DFT results

| crystal | space group | case | method | computed band-gap energy [eV] | experiment |
|---|---|---|---|---|---|
| tetragonal HfZr₂SiO₈ | #82 | - | mBJ | 5.11 | - |
| monoclinic CaMgCd₂Cl₈ | #10 | - | DFT (PBE) | 3.82 | - |
| monoclinic InGa₂AlSb₄ | #8 | under an applied pressure of 6 GPa | DFT (LDA) | 0.33 | - |
| trigonal SnSi₇C₈ | #156 | +1.5% shear deformation between [0001] and [11̄00] | HSE06@PBE | 1.70 | - |
| germanium monosulfide | - | two-dimensional structure, in-plane uniaxial ε = +2.4%, ⊥ shortest lattice translation | DFT (PBEsol) | 1.23 | - |
| tetragonal Sr₂TiRuO₆ | #124 | - | WC | 0.00 | - |
| orthorhombic GaInAsSb | #25 | under uniaxial strain of +2% in the [010] direction | DFT (PBEsol) | 0.00 | - |
| hexagonal beryllium sulfide | #194 | - | DFT (PBEsol) | 1.41 | BeS (F-43m): band gap = 5.5 eV |